Computed values

| Compound | Symmetry | System | Method | Result |
|---|---|---|---|---|
| Ba2ZnBiP | P21/m | at 300 K | r²SCAN+rVV10 | lattice heat conductivity 1.6 W/(m·K); isotope-pure lattice thermal conductivity (LTC) 1.6 W/(m·K); κph with boundary scattering for 100 nm grains 1.1 W/(m·K); lattice thermal diffusivity 1.4 mm²/s; isochoric heat capacity Cv 1.16 MJ/(m³ K); heat-capacity-weighted anharmonic phonon linewidth as a percentage of frequency 1.7 |
| Sr2Ni2ZrS5 | C2/m | at 300 K | r2SCAN | phononic part of the thermal conductivity for heat flow along the crystallographic a axis 1.6 W/(m·K); lattice thermal conductivity along the b axis 2.7 W/(m·K); lattice thermal conductivity along [001] 1.3 W/(m·K) |